With r²SCAN+rVV10, we obtain for α-Th(100)/cubic BaTe(100) a shortest interatomic distance across the interface of 3.56 Å and an interface dipole Δ of 1.09 eV. With r²SCAN+rVV10, we obtain for Im-3m Ta(110) on P21/c Pb2O3(100) a shortest interatomic distance across the interface of 1.99 Å and an interface dipole Δ of 0.21 eV. Calculations on Pm-3m Ni3Si(111) on P3121 GaPO4(0001) with r²SCAN+rVV10 yield a shortest interatomic distance across the interface of 1.94 Å and an interface dipole Δ of -1.35 eV. Calculations on inverse perovskite Ti$_{3}$InN(100)/cubic SrO(100) with r²SCAN+rVV10 yield a shortest interatomic distance across the interface of 2.03 Å and an interface dipole Δ of 3.27 eV. Calculations on cubic ScSb(100)/tetragonal CuBSe$_{2}$(101) with r²SCAN+rVV10 yield a shortest interatomic distance across the interface of 2.48 Å and an interface dipole Δ of -0.19 eV. With r²SCAN+rVV10, we obtain for fcc Cu(110)/cubic InP(110) a shortest interatomic distance across the interface of 2.22 Å and an interface dipole Δ of -0.16 eV. Calculations on trigonal Sb$_{2}$Te(0001)/rhombohedral Sb$_{2}$Te$_{2}$Se(0001) with r²SCAN+rVV10 yield a shortest interatomic distance across the interface of 3.74 Å and an interface dipole Δ of -0.13 eV. With r²SCAN+rVV10, we obtain for AlB2-type ThNi$_{2}$(10$\bar{1}$1)/rhombohedral Ga$_{2}$O$_{3}$(01$\bar{1}$2) a shortest interatomic distance across the interface of 1.96 Å and an interface dipole Δ of -0.60 eV. With r²SCAN+rVV10, we obtain for cubic TiC(100)/hexagonal CdS(10$\bar{1}$0) a shortest interatomic distance across the interface of 2.42 Å and an interface dipole Δ of -0.92 eV. Calculations on tetragonal VNi$_{3}$(001)/cubic CdS(110) with r²SCAN+rVV10 yield a shortest interatomic distance across the interface of 2.14 Å and an interface dipole Δ of 0.11 eV. Calculations on hexagonal C(0001)/monoclinic Cu$_{2}$GeSe$_{3}$(010) with r²SCAN+rVV10 yield a shortest interatomic distance across the interface of 3.37 Å and an interface dipole Δ of -0.27 eV. Calculations on orthorhombic Y$_{3}$Ge$_{4}$(001)/cubic Ge(111) with r²SCAN+rVV10 yield a shortest interatomic distance across the interface of 2.56 Å and an interface dipole Δ of -1.71 eV. Calculations on P63/mmc NiAs(10-10) on P-4m2 AlInAs2(100) [zincblende (110)] with r²SCAN+rVV10 yield a shortest interatomic distance across the interface of 2.41 Å and an interface dipole Δ of 0.42 eV. Calculations on Fm-3m PtSn2(110) on F-43m AlSb(110) with r²SCAN+rVV10 yield a shortest interatomic distance across the interface of 2.48 Å and an interface dipole Δ of -0.23 eV. Calculations on orthorhombic TiSi(210)/tetragonal SnO$_{2}$(100) with r²SCAN+rVV10 yield a shortest interatomic distance across the interface of 1.69 Å and an interface dipole Δ of -1.58 eV. With r²SCAN+rVV10, we obtain for monoclinic MoO$_{2}$(010)/cubic SrTiO$_{3}$(100) a shortest interatomic distance across the interface of 1.87 Å and an interface dipole Δ of 2.05 eV.